First-principles data

hybrid DFT (HSE06) predicts that Si on Al's site in wurtzite AlN (P63mc) (net spin 1 μB at charge 0 and 0 μB at charge -1) (remark: one charge is never the lowest (negative U); such energies were too low in their lab check) has a vertical absorption energy for exciting an electron from the defect at charge -1 to the conduction band of 2.09 eV and a vertical luminescence energy for valence-band hole capture, initial defect charge -1 of 3.50 eV.

DFT (r2SCAN) predicts that the complex formed by a substitutional Au dopant and a substitutional Te dopant (AuSi–TeSi) in diamond cubic silicon (Fd-3m) (total magnetization (μB): 1 for q = 0, 0 for q = -1) (remark: such energies were too low in their lab check) has a vertical absorption energy for exciting an electron from the defect at charge -1 to the conduction band of 0.17 eV and a vertical luminescence energy for valence-band hole capture, initial defect charge -1 of 0.61 eV.